Simulation summary

We ran HSE06 on a pair made of a S atom occupying an O lattice site and H in an interstitial position in β-gallium oxide [C2/m, monoclinic] (O site with Ga coordination number 3 and average bond distance 1.91 Å, supercell moment 0 μB for charge +3, 1 μB for charge +2) (remark: a lower electronic state was found; one charge is never the lowest (negative U); the pair isn't bound at some charges; one vibration describes it poorly; the host also self-traps holes; such barriers missed their lab check, and real ones can be far lower) and found that its height of the crossing point above the initial-state minimum in the configuration coordinate diagram, hole capture at q = +2 is 0.27 eV. When an intermediate of the gas-phase reaction Hf(CH3O)3Cp + SiH(OSiH3)3 → HfH(CH3O)2Cp + Si(OCH3)(OSiH3)3 (singlet, with both the old and the new bonds; second reactant: a molecular model of a hydride; surface modeled: silica) is calculated with ωB97X-D3(BJ), the r_Hf–O (bond cleaved in the reaction) is 2.11 Å, the Hf–O Mayer BO (bond cleaved in the reaction) is 0.54, the r_Si–H (bond cleaved in the reaction) is 1.54 Å, the Si–H Mayer BO (bond cleaved in the reaction) is 0.73, the Hf–H distance (bond formed in the reaction) is 2.15 Å and the Mayer bond order for the hafnium–hydrogen bond established in the course of the reaction is 0.22. When the band of the Si-O stretch of O bonded to Hf and Si (mixed with the Hf-O stretch of O bonded to Hf and Si; one mode per cell) at the reacting site before the step O-HfCl3* + H → O-HfCl2* + HCl (earlier: HfCl4 binds at O-H and loses Cl as HCl) on SiO₂(101) (α-cristobalite, 4.9 single silanols/nm²) (1.6 nm² per periodic cell) is calculated with GGA-PBEsol, the average interatomic distance in the bonds that stretch is 1.629 Å. We ran r²SCAN on r²SCAN+rVV10 geometries on Fe-doped 2H-WS₂ (P63/mmc) with 4.17% of W sites substituted (7.7×10²⁰ cm⁻³) (bulk layered compound, periodically repeated neutral dopant, undoped r2SCAN+rVV10 lattice parameters, site symmetry -6m2, scalar-relativistic) (remark: not checked against measurements; another form is close in energy, and other methods may prefer it) and found that its shift of the conduction band minimum on doping, referenced to the host atomic cores is 0.032 eV, its band-unfolding weight of the CBM state is 82 %, its percentage contribution of iron to the conduction band minimum (CBM) is 7.3 % and its CBM exchange splitting ΔEex (minority − majority) is -0.119 eV.